1. trigonal MgLaAgP$_2$ (space group P3m1): DFT-LDA B$_0$ 86 GPa
2. tetragonal MgZn$_4$STe$_4$ (space group I$\bar{4}$): MACE-MPA-0 (machine-learned potential) B$_0$ 46 GPa
3. double perovskite Ba$_2$ScSbO$_6$: DFT (PBEsol) B$_0$ 153 GPa
4. BeZnHgTe3 (space group Cc): SevenNet-l3i5 (machine-learned potential) B$_0$ 43 GPa
5. tetragonal HfCu (space group P4/nmm): MACE-MPA-0 (machine-learned potential) B$_0$ 132 GPa
6. MgLaYAl (space group F-43m): DFT-LDA B$_0$ 54 GPa
7. rhombohedral CaZnGa$_2$ (space group R$\bar{3}$m): DFT (PBEsol) B$_0$ 52 GPa
8. tetragonal NaRbK$_2$OI$_2$ (space group I4mm): DFT-LDA B$_0$ 20 GPa
9. cubic TiRhP (space group F$\bar{4}$3m): PET-OMat-S (machine-learned potential) B$_0$ 168 GPa
10. TiNbSi2As2 (space group P4mm): DFT (PBEsol) B$_0$ 152 GPa
11. tetragonal Na$_2$LiGaI$_4$ (space group I4/mmm): PET-OMat-S (machine-learned potential) B$_0$ 16 GPa
12. TlHF2 (space group R-3m): PET-MAD-S 1.6 (machine-learned potential) B$_0$ 24 GPa
13. Sn4GeS5 (space group R-3m): MACE-MPA-0 (machine-learned potential) B$_0$ 61 GPa
14. tetragonal BaIn$_2$Sb (space group P4mm): hybrid DFT (HSE06) B$_0$ 30 GPa
15. tetragonal Mg$_2$AgAlTe$_4$ (space group I$\bar{4}$2m): PET-OMAD-S (machine-learned potential) B$_0$ 40 GPa
16. hexagonal Sc$_4$InSnC$_2$ (space group P$\bar{6}$m2): DFT (PBEsol) B$_0$ 95 GPa